Calculated properties

With r2SCAN+rVV10 on r2SCAN geometries, we obtain for one impact of a neutral 25 eV Ar atom on p(2×2)-reconstructed Si(100) (initially bare, buckled dimers) after an uptake of 13.5 F atoms nm⁻² (incident along the normal, on a line that passes 1.99 Å from F 0.9 Å above the top and 1.23 Å from F 0.2 Å below the top, slab at 0 K) (remark: not checked against measurements; one trajectory, not a mean) a lasting energy change (of the relaxed slab and whatever left it, at rest, over the untouched slab and the free projectile) of 4.14 eV.